Calculated properties

Crystal & Space group & Case & Functional & Remark & Result \\
\hline
Ge1 O8 Si2 Sn1 & #5 & +3% biaxial strain in the (001) plane & PBEsol & doubtful: it includes the strain energy of another functional's geometry & strain-induced change in total energy 6.385 meV/atom \\
In1 Te1 & #194 & +1.5% uniaxial strain along [11-20] & PBE+D3(BJ) & - & strain-induced change in total energy 1.056 meV/atom; axial stress under uniaxial loading (tensile positive) 0.633 GPa \\
Au1 Cs1 Te1 & #51 & -2.4% biaxial strain in the (001) plane & PBEsol & - & strain-induced change in total energy 3.512 meV/atom; mean biaxial stress (tension positive) -0.639 GPa \\
N2 Ru1 Zr1 & #166 & -3% uniaxial strain along [11-20] & optB88-vdW & - & strain-induced change in total energy 13.68 meV/atom; axial stress under uniaxial loading (tensile positive) -13.43 GPa \\